Computed values

## Li$_{7}$TaO$_{6}$ in R3, Ni substitutional on Li (site 3 of 3), with 14.3% nickel
DFT-PBEsol results
net spin magnetization integrated over the cell: 1 μB
max. atomic spin moment m$_{s}$: 0.958 μB